First-principles data

At the r2SCAN meta-GGA level, BeAl<sub>2</sub>Te<sub>4</sub> in I-4 shows a theoretical density of 4.66 g/cm³, an energy above the convex hull of competing phases of 4 meV atom⁻¹ and a cohesive energy E<sub>c</sub> of 3.40 eV atom⁻¹.
At the r2SCAN meta-GGA level, KBiO<sub>2</sub> in C2/c shows a theoretical density of 6.08 g/cm³, an energy above the convex hull of competing phases of -42 meV atom⁻¹ and a cohesive energy E<sub>c</sub> of 3.70 eV atom⁻¹.
According to AMSET without the carriers' screening of phonons (r2SCAN's bands fitted to HSE06's, with spin-orbit coupling), SrAlSiN<sub>3</sub> in Cc (temperature: 600, bands: hse06, carriers: holes, doping: 19) has a Seebeck coefficient calculated with AMSET at 600 K and a hole concentration of 10¹⁹ cm⁻³ of 373 μV/K, a p-type PF_max (AMSET, 600 K) of 3.0 μW/(cm K²), a (S²σ)_max for hole doping along the highest-PF axis (AMSET, T = 600 K) of 5.9 μW/(cm K²), an AMSET p-type PF_best/PF_worst at 600 K and the optimal doping for the best axis of 3.8 and a maximum p-type thermoelectric figure of merit at 600 K (assumed κ<sub>L</sub>) of 0.16.
At the r2SCAN meta-GGA level, Ag<sub>2</sub>Au<sub>3</sub>Ga in C2/c shows a B<sub>0</sub> of 120 GPa.
At the r2SCAN, with independent particles level, HoZrCo<sub>4</sub> in F-43m shows an imaginary refractive index k of the film at 365 nm of 3.51 and a 365 nm refractive index (RI) of the film of 2.13.
At the a learned potential, harmonic, on a structure that the potential relaxed and DFT didn't level, Hf<sub>4</sub>BN<sub>3</sub> in Pm-3m shows a lowest zone-center optical phonon frequency (MLIP, imaginary shown as negative) of 151 cm⁻¹, a highest Γ-point phonon frequency without LO-TO splitting (machine-learning potential) of 637 cm⁻¹, a lowest vibrational wavenumber among modes that double the unit cell (machine-learned force field, negative when imaginary) of 88 cm⁻¹, a largest imaginary phonon frequency from a machine-learning potential (given as negative, 0 if none) of 0 cm⁻¹, a maximum phonon frequency (machine-learning potential) of 703 cm⁻¹ and an average vibrational frequency calculated with a machine-learned force field of 342 cm⁻¹.
According to r2SCAN meta-GGA, NaMgScWO<sub>6</sub> in P2<sub>1</sub> has a net magnetization of 0.00 μB/atom.
According to HSE06 hybrid DFT, CaZn<sub>2</sub>O<sub>3</sub> in Immm has a calculated E<sub>gap</sub> of 2.96 eV.
According to r2SCAN+rVV10, Cu<sub>3</sub>In<sub>3</sub>O<sub>8</sub> in P2<sub>1</sub>/c has a mean atomic volume of 12.0 Å3/atom.
At the r2SCAN meta-GGA level, TaCuAl (013) in Amm2 shows a surface energy per unit area of 2.37 J/m2.
At the r2SCAN+rVV10 level, Ca<sub>2</sub>PCl (10-14) in R-3m shows a surface energy per unit area of 0.59 J/m2.
At the Meep, on r2SCAN+D4 level, 1T-titanium ditelluride in P-3m1 shows an extinction ratio of the wire grid at 248 nm of 20.6 dB and a pass-axis transmittance of the wire grid at 248 nm of 43 %.